Calculated properties

We ran harmonic transition-state theory on optB88-vdW//rev-vdW-DF2 on the transfer of one hydrogen atom from NH$_3$* to the surface, leaving NH$_2$*, on Ru(0001) initially covered with 1.3 EtCp groups/nm² (1.59 nm² of surface per periodic cell) (remark: the same calculation in rev-vdW-DF2 missed its lab check on clean surfaces' barriers) and found that its log10 of the forward rate constant in s⁻¹ (200 °C) is 1.7, its log10 of the forward rate constant in s⁻¹ (300 °C) is 3.7, its log10 of the forward rate constant in s⁻¹ (400 °C) is 5.1 and its log10 of the backward rate constant in s⁻¹ (300 °C, per site at unit coverages) is 2.0.